compound  case  method  remark  energy relative to AcB CaB stacking [meV per unit cell]  interlayer spacing between the facing atomic planes [Å]
bilayer of PtSSe (S-Pt-Se from the bottom) on PtSSe (Se-Pt-S from the bottom) midway between AcB CaB and AcB AbC stacking  sites lettered from the bottom, anions in capitals  DFT (LDA)  not checked against measurements  33.68  2.671